First-principles data

r2SCAN + a Boltzmann-Landauer line model predicts that a polycrystalline θ-CuAl2 interconnect line with no liner (AR = 2 (depth/width), T = 295 K, fully diffuse walls (p = 0), grain size equal to line width) (remark: not checked against measurements; some of the line model's inputs missed their lab checks; the comparison may favor copper; the grain boundaries' resistance may not be converged) has a R_line/R_Cu (1 nm liner) in a 10 nm wide trench of 1.61, a R_line/R_Cu (1 nm liner) in a 20 nm wide trench of 2.13 and a R_line/R_Cu (1 nm liner) in a 50 nm wide trench of 2.64.